Zn₃Ag₄ (#191) | HISS | density of states within about 0.4 eV of the Fermi level: 0.291 states/eV per atom
(110)-oriented FeMo₂Ta₃ surface (#123), thickness t = 8.9 Å | DFT-HSE06 (remark: doubtful: it includes the strain energy of another functional's geometry) | surface energy: 2.79 J/m2
InNb₂ (#139) | HISS | density of states within about 0.4 eV of the Fermi level: 0.542 states/eV per atom
La₄SbSe₂S (#69) | DFT-r2SCAN | density: 6.112 g/cm³ | mean distance to the nearest neighbour: 3.048 Å | lattice constant a: 8.745 Å | lattice constant b: 12.37 Å | lattice constant c: 17.43 Å | mean distance from Se to its 6 nearest neighbours: 3.090 Å
(10-11)-oriented Ti₄C surface (#166), thickness t = 10.3 Å | DFT-r2SCAN | surface energy: 2.22 J/m2
Pt₅Sc₂Ge (#55), point defect Hf_Sc, 1-in-8 replacement | DFT-r2SCAN | lattice constant a: 5.659 Å | lattice constant b: 11.36 Å | lattice constant c: 3.992 Å | mean distance from the doped site to its 12 nearest neighbours: 2.838 Å | change in volume per atom: 0.454 %
MgBrAt (C2/m) | HSE06+D3 | lattice constant a: 15.00 Å | lattice constant b: 4.087 Å | lattice constant c: 6.961 Å | density: 5.277 g/cm³ | mean distance to the nearest neighbour: 2.772 Å | β of the conventional cell: 112.1 °
(11-20)-oriented SrBaF₂ surface (#166), thickness t = 8.8 Å | DFT-r2SCAN | work function: 2.22 eV
PdAg4Sn, (100) film, about 9 Å thick (on the ordered crystal's own axes), with Cu for the outermost Ag | DFT-r2SCAN | calculated band gap: 0.00 eV
Au4Cu5Zn (C2/m), (110) surface, 11.2 Å film | BEEF-vdW | calculated band gap: 0.00 eV
CoW₃B₃ (#63), neutral point defect Vac_B (9-fold site), 42-atom simulation cell | HISS | density of states within about 0.4 eV of the Fermi level: 0.310 states/eV per atom
BiSc₄Te₂S (#47) | DFT-PBEsol | volume: 23.1 Å³/atom